{"formula": "amorphous InZnO_x (In/Zn = 1/2)", "case": "O atom (bonded to 3 In and 1 Zn; to 2 In and 2 Zn without the defect; 2.56 Å from the defect) at interstitial H (charge -1; as a hydroxyl; nearest metals Zn at 2.4 Å, Zn at 2.5 Å, In at 2.6 Å, In at 2.6 Å and In at 2.8 Å)", "xc": "r2SCAN", "remark": "not checked against measurements; a learned potential made the glass; it may ionize in a larger cell; metals trap two of the electrons, and in HSE06 such forms are almost never as stable as charge +1; includes a lasting rearrangement of the glass; without the cell's charged background, about 0.2 eV higher per unit of positive charge; with the core hole its sign may differ", "initial-state O 1s binding-energy shift (relative to its element's mean in the defect-free film) [eV]": -0.70, "initial-state O 1s binding-energy shift (relative to the same atom without the defect) [eV]": -0.78}
{"formula": "elementary step AlH2Br* + * → AlH2* + Br* on Mo(110)", "xc": "harmonic transition-state theory on RPBE//rev-vdW-DF2", "remark": "only an estimate, as no saddle converged", "log10 of the forward rate constant in s⁻¹ (200 °C)": 8.9, "log10 of the forward rate constant in s⁻¹ (300 °C)": 9.7, "log10 of the forward rate constant in s⁻¹ (400 °C)": 10.3, "log10 of the backward rate constant in s⁻¹ (300 °C, per site at unit coverages)": 8.2, "log10 of the reaction probability per collision from the gas (300 °C)": 0.0}
{"formula": "Ir_2 on clean RuAl(110)", "case": "lowest-energy geometry found, no chemical reaction with the support", "xc": "RPBE", "remark": "the same calculation in r2SCAN+rVV10 missed its lab check", "binding energy per atom against isolated adatoms (positive if bound) [eV]": 0.40, "energy to detach one atom as an isolated adatom [eV]": 0.79, "energy per atom relative to the bulk metal [eV]": 0.82, "binding energy per atom against free atoms (positive if bound) [eV]": 5.71}
{"formula": "bare W(110)", "case": "(benzene)(1,3-cyclohexadiene)ruthenium adsorbed, 1.13 nm² cell, gas at 10 Pa", "xc": "transition-state theory on r2SCAN+rVV10", "remark": "crowded by its periodic images; the adsorbed molecule has a nearly broken bond", "log10 of the equilibrium fractional coverage by the intact molecule, ignoring reactions (250 °C)": 0.0}
{"formula": "one Kr atom on free-standing graphene with a six-atom hole (one ring) whose 6 rim atoms are replaced by N", "xc": "HSE06-D3(BJ) on r2SCAN+rVV10 geometries", "remark": "r2SCAN+rVV10 missed its lab check on the few such cases measured", "adsorption energy (in its physisorption well, negative if bound) [eV]": -0.195}
{"formula": "the reaction CH3NCH* → CH2NCH* + H* on Si-terminated NiSi2(111)", "xc": "rev-vdW-DF2", "remark": "not checked against measurements; the surface itself rearranges", "reaction energy (each species adsorbed separately) [eV]": 0.31}
{"formula": "the gas-phase dissociative electron attachment e⁻ + NHtBu → (CH3)2CNH + CH3⁻", "case": "parent molecule: tert-butylaminyl radical", "xc": "ωB97M-V//ωB97X-D3(BJ)", "remark": "not checked against measurements", "thermochemical threshold energy at 0 K [eV]": 0.54}
{"formula": "a-InGaZnO4 at a low density of 4.75 g/cm³", "case": "Zn atom (bonded to 4 O; 3.47 Å from the defect) at interstitial H (charge -1; as H on metal; nearest metals Zn at 1.7 Å, In at 1.9 Å, In at 3.4 Å, Zn at 3.5 Å and Ga at 3.5 Å)", "xc": "r2SCAN", "remark": "not checked against measurements; a learned potential made the glass; usually not the lowest form at this charge; includes a lasting rearrangement of the glass; without the cell's charged background, about 0.2 eV higher per unit of positive charge; with the core hole its sign may differ", "initial-state Zn 1s binding-energy shift (relative to its element's mean in the defect-free film) [eV]": -0.86, "initial-state Zn 1s binding-energy shift (relative to the same atom without the defect) [eV]": -0.20}
{"formula": "β-Ga2O3", "sg": "C2/m", "case": "F on O's site, charge +1, on the O site with 3 Ga at 1.84 to 1.94 Å, atom: Ga with 3 O at 1.80 to 1.82 Å and 1 F at 1.93 Å, 1.9 Å from the defect", "xc": "r2SCAN ΔSCF", "remark": "such values missed their lab check, which had only other elements", "core-level Ga 2p binding-energy shift (relative to the same site in the perfect crystal) [eV]": 1.00, "core-level Ga 2p binding-energy shift (relative to the mean over Ga's sites in the perfect crystal) [eV]": 1.04, "initial-state part of the Ga 2p shift (relative to the same site in the perfect crystal) [eV]": 0.91, "final-state (screening) part of the Ga 2p shift (relative to the same site in the perfect crystal) [eV]": 0.09}
{"formula": "gaseous In(OAc)", "case": "name: (acetato)indium", "xc": "PBE0-D3(BJ)//ωB97X-D3(BJ)", "remark": "not checked against measurements", "vertical ionization energy [eV]": 8.82, "adiabatic ionization energy [eV]": 8.68, "vertical electron affinity [eV]": 0.22, "adiabatic electron affinity [eV]": 0.29, "anion vertical detachment energy [eV]": 0.45}
{"formula": "a-SiO2 with a surface OH coverage of 4.1 per nm²", "case": "WCl5 adsorbed on a full inhibitor layer of bis(dimethylamino)dimethylsilane (bound by SiMe2(NMe2)2 + H* → SiC4H12N* + C2H7N; 2.1 per nm²), less one molecule per cell,, 1.45 nm² of surface per supercell", "xc": "optB88-vdW//r2SCAN+rVV10", "remark": "not checked against measurements; a better pose may have been missed; one patch of a glass that a learned potential made; the reference layer relaxed to a lower form; the slab has a lower form", "molecular adsorption energy (negative if bound) [eV]": -0.97}
{"formula": "O vacancy in the near-interface region of amorphous Al2O3 on (001)-oriented bixbyite In2O3", "case": "7.3 Å into the bixbyite In2O3 from interface 1, at a site bonded to 4 In", "xc": "HSE06", "remark": "one site in one model; one charge is only metastable; this method missed its lab check", "vertical level above valence band of bixbyite In2O3 (charge +1 to 0) [eV]": 3.12, "relaxation energy after the vertical transition (charge +1 to 0) [eV]": 0.40, "vertical level above valence band of bixbyite In2O3 (charge 0 to +1) [eV]": 2.01, "relaxation energy after the vertical transition (charge 0 to +1) [eV]": 0.72, "mass-weighted displacement ΔQ between the charge states (+1/0) [amu^½ Å]": 4.0}
{"formula": "rutile TiO2", "case": "W_Ti, charge +1, spin 1/2, about D2h symmetry, nucleus: W with 6 O at 1.91 to 1.98 Å, part of the defect and with the most spin", "xc": "HSE06", "remark": "transition-metal guests' couplings missed their lab check; much of the isotropic part may be the PAW potential's error; the PAW potential made test molecules' isotropic parts too large; the orbital term is left out, and may be large; the isotropic part lacks core polarization; in a test radical the isotropic part was over 25% off the all-electron value", "isotropic ¹⁸³W hyperfine coupling a [MHz]": -106}
{"formula": "amorphous In-Ga-Zn-O (In:Ga:Zn = 2:1:1)", "case": "O atom (bonded to 3 In and 1 Ga; 3.03 Å from the defect) at interstitial H (charge -1; as H on metal; nearest metals Ga at 1.5 Å, In at 2.3 Å, In at 2.9 Å, In at 3.1 Å and In at 3.3 Å)", "xc": "r2SCAN", "remark": "such values missed their lab check; a learned potential made the glass; usually not the lowest form at this charge; includes a lasting rearrangement of the glass", "quadrupole coupling C_Q of ¹⁷O [MHz]": 4.07, "field-gradient asymmetry η": 0.34}
{"formula": "F_O in amorphous In-Ga-Zn-O (In:Ga:Zn = 2:1:2)", "case": "charge +1, as a fluoride ion, with F bonded to Zn at 2.09 Å, Zn at 2.24 Å, In at 2.28 Å", "xc": "r2SCAN", "remark": "a learned potential made the glass", "highest harmonic wavenumber of the defect's atoms, with the host held [cm-1]": 299, "Bader charge of that F [e]": -0.82}
{"formula": "solute Sn(OH)3-NHSn(OH)3 in liquid H2O", "case": "initial state, bond at the dash not yet attacked", "xc": "B3LYP-D4/C-PCM", "Sn-N distance (bond to the leaving group) [Å]": 2.005}
{"formula": "amorphous In-Ga-Zn-O (In:Ga:Zn = 1:1:2)", "case": "Zn atom (bonded to 4 O; 2.93 Å from the defect) at an O vacancy (charge +2; the missing O was bonded to 1 In, 1 Ga and 2 Zn; nearest metals Zn at 2.4 Å, In at 2.5 Å, Zn at 2.7 Å, Zn at 2.9 Å and Ga at 3.0 Å)", "xc": "r2SCAN", "remark": "such values missed their lab check; a learned potential made the glass; includes a lasting rearrangement of the glass", "quadrupole coupling C_Q of ⁶⁷Zn [MHz]": 20.6, "field-gradient asymmetry η": 0.47}
{"formula": "aluminum acetylacetonate, Al(acac)3, on clean Cu(111)", "case": "molecular adsorption, coverage 0.67 nm⁻²", "xc": "r2SCAN+rVV10", "net Bader charge on the adsorbate [e]": -0.10, "work function change on adsorption [eV]": -1.72}
{"formula": "wurtzite GaN", "sg": "#186", "case": "Mn_Ga, net magnetization 2 μB (q = +2), 3 μB (q = +1)", "xc": "r2SCAN", "remark": "from an extrapolated curve; such barriers missed their lab check, and real ones can be far lower", "classical capture barrier from the configuration-coordinate curves (electron capture at charge +2) [eV]": 0.68}
{"formula": "tetragonal HfO2", "case": "B_O", "xc": "DD-RSH-CAM", "distance from the B atom to its nearest neighbour, O (charge +5) [Å]": 1.45, "displacement of the B atom from the lattice site (charge +5) [Å]": 2.20, "distance from the B atom to its nearest neighbour, Hf (charge -3) [Å]": 2.11, "displacement of the B atom from the lattice site (charge -3) [Å]": 0.24}
{"formula": "the gas-phase dissociative ionization e⁻ + Pt(CO)2 → Pt(CO)⁺ + CO + 2 e⁻", "xc": "r2SCAN-D4//ωB97X-D3(BJ)", "remark": "not checked against measurements", "thermochemical threshold energy at 0 K [eV]": 11.75}
{"formula": "H-passivated InP(001) with a 2×2 reconstruction", "case": "reaction In(CH3)3(g) + H* → In(CH3)2* + CH4(g) (exchange with a surface group; the molecule's C atom bonds to the surface group's H atom, and the rest of the molecule stays on the surface) at a surface P atom, a single H on every dimer, surface cell of 1.39 nm²", "xc": "rev-vdW-DF2//r2SCAN+rVV10", "remark": "not checked against measurements; includes a rearrangement after desorption", "desorption energy of the gaseous product [eV]": -0.38}
{"formula": "Ga-doped wurtzite Al0.67Sc0.33N with Ga on 8.33% of cation sites", "case": "cell and ions relaxed to zero stress, one Al28Sc16Ga4N48 SQS cell, single ferroelectric domain", "xc": "LDA", "remark": "not checked against measurements", "piezoelectric constant e33 [C/m²]": 2.76, "piezoelectric constant e31 [C/m²]": -0.80, "piezoelectric constant e15 [C/m²]": -0.27, "piezoelectric constant e31,f of a clamped film [C/m²]": -2.81}
{"formula": "Al3Zr", "sg": "#139", "case": "randomly distributed Zr vacancies, tetragonal D0_23, overall defect site fraction 2.9/100, or 12% on the zirconium sublattice, frozen lattice, mean over directions", "xc": "r2SCAN + Kubo-Greenwood on PBEsol geometries", "remark": "not checked against measurements", "residual resistivity [μΩ cm]": 101, "residual resistivity per defect concentration [μΩ cm per % of sites]": 35}